{"compound": "orthorhombic SrEuSi3Ge", "space_group": "Imm2, No. 44", "method": "PET-OMat-S (machine-learned potential)", "shear modulus (Hill average) [GPa]": 31.62, "Young's modulus (Hill average) [GPa]": 79.18, "highest zone-centre vibration of the computed cell [cm⁻¹]": 404.0, "energy of mixing from SrEuGe4 and SrEuSi4 in the I-4m2 structure [meV/atom]": 13.37, "Poisson's ratio (Hill average)": 0.252, "longitudinal speed of sound in a polycrystal [km/s]": 4.441}
{"compound": "monoclinic ordered Hf0.4Zr0.2Ti0.4S2", "space_group": "C2, No. 5", "method": "MACE-MPA-0+D3(BJ) (machine-learned potential)", "shear modulus (Hill average) [GPa]": 26.07, "Young's modulus (Hill average) [GPa]": 65.35}
{"compound": "Sn4SiGe3O16", "space_group": "Pmm2", "method": "MACE-MPA-0+D3(BJ) (machine-learned potential)", "shear modulus (Hill average) [GPa]": 92.67, "Young's modulus (Hill average) [GPa]": 240.6, "highest zone-centre vibration of the computed cell [cm⁻¹]": 806.2, "energy of mixing from SnGeO4 and SnSiO4 in the I41md structure [meV/atom]": 3.182}
{"compound": "monoclinic GaAl2PAs2", "space_group": "Cm, No. 8", "method": "PBEsol", "shear modulus (Hill average) [GPa]": 42.93, "Young's modulus (Hill average) [GPa]": 108.4, "Poisson's ratio (Hill average)": 0.263, "Vickers hardness (empirical estimate) [GPa]": 6.483}
{"compound": "Sc2TiSiO7", "space_group": "Cm", "method": "MACE-MPA-0 (machine-learned potential)", "shear modulus (Hill average) [GPa]": 58.26, "Young's modulus (Hill average) [GPa]": 153.2, "highest zone-centre vibration of the computed cell [cm⁻¹]": 923.6, "energy of mixing from Sc2Si2O7 and Sc2Ti2O7 in the C2/m structure [meV/atom]": 11.66}
{"compound": "tetragonal RuPd2NiGe2", "space_group": "P-4m2, No. 115", "method": "MACE-MPA-0 (machine-learned potential)", "shear modulus (Hill average) [GPa]": 32.62, "Young's modulus (Hill average) [GPa]": 91.17, "elastic constant C11 [GPa]": 164.2, "elastic constant C12 [GPa]": 144.9, "elastic constant C13 [GPa]": 122.4, "elastic constant C33 [GPa]": 236.9}
{"compound": "monoclinic PbSiGe2", "space_group": "Cm, No. 8", "method": "PBE", "remark": "doubtful: differences from other cells or methods may come from unequal k-meshes, smearings or other settings", "shear modulus (Hill average) [GPa]": 29.58, "Young's modulus (Hill average) [GPa]": 73.87, "Poisson's ratio (Hill average)": 0.249, "longitudinal speed of sound in a polycrystal [km/s]": 3.890, "transverse speed of sound in a polycrystal [km/s]": 2.249, "elastic Debye temperature [K]": 247.7}
{"compound": "Zn6TeS2Se3", "space_group": "C2", "method": "PET-OMAD-S+D3(BJ) (machine-learned potential)", "shear modulus (Hill average) [GPa]": 28.49, "Young's modulus (Hill average) [GPa]": 75.12, "highest zone-centre vibration of the computed cell [cm⁻¹]": 320.6, "energy of mixing from Zn2SSe and Zn2TeSe in the P-4m2 structure [meV/atom]": 4.008, "Poisson's ratio (Hill average)": 0.319, "longitudinal speed of sound in a polycrystal [km/s]": 4.488}
{"compound": "tetragonal Li4BaSe2I2", "space_group": "P4/mmm, No. 123", "method": "SevenNet-l3i5 (machine-learned potential)", "shear modulus (Hill average) [GPa]": 9.93, "Young's modulus (Hill average) [GPa]": 25.58, "elastic constant C11 [GPa]": 40.17, "elastic constant C12 [GPa]": 16.53, "elastic constant C13 [GPa]": 10.63, "elastic constant C33 [GPa]": 28.79}
{"compound": "orthorhombic CsKSe3", "space_group": "Cmc2_1, No. 36", "method": "PET-MAD-S 1.6 (machine-learned potential)", "shear modulus (Hill average) [GPa]": 9.01, "Young's modulus (Hill average) [GPa]": 22.56, "highest zone-centre vibration of the computed cell [cm⁻¹]": 257.3, "energy of mixing from Cs2Se3 and K2Se3 in the Cmc21 structure [meV/atom]": 0.582, "Poisson's ratio (Hill average)": 0.252, "longitudinal speed of sound in a polycrystal [km/s]": 2.643}
{"compound": "orthorhombic WCrSi4", "space_group": "Cmmm, No. 65", "method": "SevenNet-0 (machine-learned potential)", "shear modulus (Hill average) [GPa]": 75.91, "Young's modulus (Hill average) [GPa]": 204.4, "Poisson's ratio (Hill average)": 0.346, "longitudinal speed of sound in a polycrystal [km/s]": 6.559, "transverse speed of sound in a polycrystal [km/s]": 3.181, "elastic Debye temperature [K]": 454.4}
{"compound": "orthorhombic CdZnGeO4", "space_group": "Pmma, No. 51", "method": "MACE-MPA-0+D3(BJ) (machine-learned potential)", "shear modulus (Hill average) [GPa]": 54.82, "Young's modulus (Hill average) [GPa]": 146.3, "highest zone-centre vibration of the computed cell [cm⁻¹]": 720.0, "Poisson's ratio (Hill average)": 0.335, "longitudinal speed of sound in a polycrystal [km/s]": 5.955, "transverse speed of sound in a polycrystal [km/s]": 2.968}
{"compound": "monoclinic SnSi5C6", "space_group": "Pm, No. 6", "method": "PBEsol", "shear modulus (Hill average) [GPa]": 158.1, "Young's modulus (Hill average) [GPa]": 376.6, "highest zone-centre vibration of the computed cell [cm⁻¹]": 881.3, "hole mass (harmonic mean over directions) [m_e]": 0.553}
{"compound": "monoclinic TiNb5C3N3", "space_group": "Cm, No. 8", "method": "PET-OMat-S (machine-learned potential)", "shear modulus (Hill average) [GPa]": 143.4, "Young's modulus (Hill average) [GPa]": 366.8, "Poisson's ratio (Hill average)": 0.279}
{"compound": "SnSi2Ge3", "space_group": "P3m1", "method": "PBE", "shear modulus (Hill average) [GPa]": 41.91, "Young's modulus (Hill average) [GPa]": 102.5, "elastic constant C11 [GPa]": 120.5, "elastic constant C12 [GPa]": 35.33, "elastic constant C13 [GPa]": 27.18, "elastic constant C33 [GPa]": 134.4}
{"compound": "monoclinic In4Ga2AsP5", "space_group": "Cm, No. 8", "method": "MACE-MPA-0 (machine-learned potential)", "shear modulus (Hill average) [GPa]": 30.82, "Young's modulus (Hill average) [GPa]": 80.53, "highest zone-centre vibration of the computed cell [cm⁻¹]": 332.8, "energy of mixing from In2GaP3 and In2GaAs3 in the Imm2 structure [meV/atom]": -5.467, "Poisson's ratio (Hill average)": 0.306, "Vickers hardness (empirical estimate) [GPa]": 4.654}
{"compound": "monoclinic Co3Ni2", "space_group": "C2/m, No. 12", "method": "PET-OMat-S (machine-learned potential)", "shear modulus (Hill average) [GPa]": 95.74, "Young's modulus (Hill average) [GPa]": 242.7, "Poisson's ratio (Hill average)": 0.267, "longitudinal speed of sound in a polycrystal [km/s]": 5.772, "transverse speed of sound in a polycrystal [km/s]": 3.252, "elastic Debye temperature [K]": 487.4}
{"compound": "orthorhombic ordered NiGe0.5Si0.5", "space_group": "Pmc2_1, No. 26", "method": "SevenNet-0 (machine-learned potential)", "shear modulus (Hill average) [GPa]": 35.45, "Young's modulus (Hill average) [GPa]": 98.49}
{"compound": "CdZnBr4", "space_group": "C2/m", "method": "PET-OMAD-S+D3(BJ) (machine-learned potential)", "shear modulus (Hill average) [GPa]": 13.33, "Young's modulus (Hill average) [GPa]": 34.41, "Poisson's ratio (Hill average)": 0.290}
{"compound": "A15 Ta3Au", "space_group": "Pm-3n", "method": "r²SCAN", "shear modulus (Hill average) [GPa]": 78.66, "Young's modulus (Hill average) [GPa]": 210.4, "elastic constant C11 [GPa]": 419.7, "elastic constant C12 [GPa]": 114.0, "elastic constant C44 [GPa]": 48.71, "Poisson's ratio (Hill average)": 0.338}
{"compound": "In4GaAs5", "space_group": "Imm2", "method": "MACE-MPA-0+D3(BJ) (machine-learned potential)", "shear modulus (Hill average) [GPa]": 21.98, "Young's modulus (Hill average) [GPa]": 58.66, "highest zone-centre vibration of the computed cell [cm⁻¹]": 245.0, "Poisson's ratio (Hill average)": 0.334, "Vickers hardness (empirical estimate) [GPa]": 3.320, "longitudinal speed of sound in a polycrystal [km/s]": 4.026}
{"compound": "monoclinic Hf5ZrN6", "space_group": "C2/m, No. 12", "method": "MACE-MPA-0 (machine-learned potential)", "shear modulus (Hill average) [GPa]": 128.7, "Young's modulus (Hill average) [GPa]": 333.8, "Poisson's ratio (Hill average)": 0.297, "longitudinal speed of sound in a polycrystal [km/s]": 5.956, "transverse speed of sound in a polycrystal [km/s]": 3.199, "elastic Debye temperature [K]": 467.8}
{"compound": "monoclinic ordered Zn0.5Cd0.5S0.75Se0.25", "space_group": "Cm, No. 8", "method": "PET-OMAD-S (machine-learned potential)", "shear modulus (Hill average) [GPa]": 22.80, "Young's modulus (Hill average) [GPa]": 61.05, "highest zone-centre vibration of the computed cell [cm⁻¹]": 302.4, "energy of mixing from Zn4S3Se and Cd4S3Se in the Cm structure [meV/atom]": 25.01}
{"compound": "Hg2TeS", "space_group": "P-4m2", "method": "LDA", "shear modulus (Hill average) [GPa]": 11.56, "Young's modulus (Hill average) [GPa]": 32.38, "energy of mixing from HgTe and HgS in the F-43m structure [meV/atom]": 31.91, "Poisson's ratio (Hill average)": 0.401, "longitudinal speed of sound in a polycrystal [km/s]": 2.957, "transverse speed of sound in a polycrystal [km/s]": 1.202}